First-principles data

[r²SCAN] W4Ti2C3Si3 [P3m1]: mass per unit volume = 10.44 g/cm^3, average nearest-neighbour interatomic distance = 2.333 Å, a = 2.955 Å, cell length c = 20.02 Å, average of the 6 shortest interatomic distances from the Ti site = 2.428 Å
[PBEsol] CuZn2Ga [P63/mmc]: lowest zone-center optical phonon frequency (negative if imaginary) = 42.19 cm⁻¹